Simulation summary

Formula  Symmetry  System  Theory  Remark  Result
HfZrO4 (hafnium zirconate)  #7  O-site C paired with Hf-site Mg (C(O)–Mg(Hf)), polar orthorhombic phase, Hf and Zr in alternate (001) planes, charge +1, spin 1/2, on the O site with 2 Hf and 1 Zr at a mean 2.11 Å, about C1 symmetry, nucleus: O with 2 Zr at 2.10 to 2.30 Å and 2 Hf at 2.13 to 2.20 Å, 2.61 Å from the atom with the most spin  HSE06  this charge is never the stable one  isotropic hyperfine parameter a for ¹⁷O -12.1 MHz; anisotropic ¹⁷O hyperfine coupling constant b (A∥ = a + 2b) -3.49 MHz; ¹⁷O NQCC -1.19 MHz; quadrupole asymmetry parameter 0.39; N↑ − N↓ in the atom's Voronoi cell 0.026 electrons; s-projected spin magnetization within the atom's PAW sphere 0.001 electrons
HfO2 (hafnium(IV) oxide)  #29  O-site C paired with O-site C (C(O)–C(O)), charge +1, spin 1/2, on the O site with 4 Hf at a mean 2.18 Å and the O site with 4 Hf at a mean 2.18 Å, about C1 symmetry, nucleus: O with 4 Hf at 2.12 to 2.26 Å, 2.82 Å from the atom with the most spin  r2SCAN on HSE06 geometries  the electron may be partly the host's own; in a test radical the isotropic part was over 25% off the all-electron value  isotropic hyperfine parameter a for ¹⁷O -7.61 MHz; anisotropic ¹⁷O hyperfine coupling constant b (A∥ = a + 2b) -2.38 MHz
baddeleyite (zirconium(IV) oxide)  -  Zr-site Si paired with Zr-site Si (Si(Zr)–Si(Zr)), charge -1, spin 1/2, about C1 symmetry, nucleus: O with 1 Si at 1.81 Å and 3 Zr at 2.19 to 2.29 Å, 2.21 Å from the atom with the most spin  PBEsol on HSE06 geometries  this charge is never the stable one  isotropic hyperfine parameter a for ¹⁷O -2.48 MHz; anisotropic ¹⁷O hyperfine coupling constant b (A∥ = a + 2b) -2.17 MHz; ¹⁷O NQCC -2.54 MHz; N↑ − N↓ in the atom's Voronoi cell 0.050 electrons
theta-aluminum(III) oxide  -  Al-site Hf paired with O-site N (Hf(Al)–N(O)), charge -1, spin 1/2, on the Al site with 6 O at a mean 1.93 Å and the O site with 4 Al at a mean 1.93 Å, about Cs symmetry, nucleus: O with 2 Al at 1.75 to 1.80 Å and 1 Hf at 2.04 Å, 2.04 Å from the atom with the most spin, mean of 2 alike  r2SCAN on HSE06 geometries  in a test radical the isotropic part was over 25% off the all-electron value  isotropic hyperfine parameter a for ¹⁷O -41.9 MHz; anisotropic ¹⁷O hyperfine coupling constant b (A∥ = a + 2b) -8.30 MHz
bixbyite yttrium sesquioxide  -  Y-site Fe (Fe(Y)), charge 0, spin 5/2, on the Y site with 6 O at a mean 2.28 Å, about S6 symmetry, nucleus: O with 1 Fe at 2.13 Å and 3 Y at 2.27 to 2.32 Å, 2.13 Å from the atom with the most spin, mean of 6 alike  r2SCAN on HSE06 geometries  in a test radical the isotropic part was over 25% off the all-electron value  isotropic hyperfine parameter a for ¹⁷O -11.1 MHz; anisotropic ¹⁷O hyperfine coupling constant b (A∥ = a + 2b) -2.40 MHz
rutile germanium(IV) oxide  #136  Ge-site Al paired with Ge-site Al (Al(Ge)–Al(Ge)), charge -1, spin 1/2, about Cs symmetry, nucleus: O with 3 Ge at 1.89 to 1.90 Å, 2.66 Å from the atom with the most spin, mean of 2 alike  PBEsol on HSE06 geometries  -  isotropic hyperfine parameter a for ¹⁷O -0.99 MHz; anisotropic ¹⁷O hyperfine coupling constant b (A∥ = a + 2b) -4.70 MHz; ¹⁷O NQCC 7.23 MHz; N↑ − N↓ in the atom's Voronoi cell 0.027 electrons
alpha-quartz SiO2  P3221  S on O's site next to a vacancy of Si, charge +1, spin 1/2, about C1 symmetry, nucleus: O with 2 Si at 1.61 to 1.62 Å, 3.5 Å from the atom with the most spin  HSE06  this charge is never the stable one  isotropic hyperfine parameter a for ¹⁷O -6.50 MHz; anisotropic ¹⁷O hyperfine coupling constant b (A∥ = a + 2b) -0.90 MHz; ¹⁷O NQCC -5.45 MHz; quadrupole asymmetry parameter 0.23; N↑ − N↓ in the atom's Voronoi cell 0.012 electrons; s-projected spin magnetization within the atom's PAW sphere 0.001 electrons
wurtzite ZnO  P63mc  Ag on Zn's site next to Mg on Zn's site, charge +1, spin 1, about C1 symmetry, nucleus: O with 1 Mg at 1.93 Å, 2 Zn at 1.98 to 2.00 Å and 1 Ag at 2.09 Å, 2.09 Å from the atom with the most spin  r2SCAN on HSE06 geometries  in a test radical the isotropic part was over 25% off the all-electron value  isotropic hyperfine parameter a for ¹⁷O -12.6 MHz; anisotropic ¹⁷O hyperfine coupling constant b (A∥ = a + 2b) -9.93 MHz